Computed values

- clean NiAl(110) slab, surface Ni atom (bonded to 6 Al and 4 Ni, and to B of the adsorbate; 0.2 Å below the adsorbate-free surface's top heavy atom) beside intact adsorbed BH3, coverage 1.08 per nm²: r²SCAN+rVV10 smallest bond length d(Ni–Al) 2.37 Å, longest Ni–Al bond length 2.54 Å, length of the shortest nickel–nickel bond 2.74 Å, maximum bond distance r_max(Ni–Ni) 2.95 Å, Ni–B bond length to the adsorbate 2.18 Å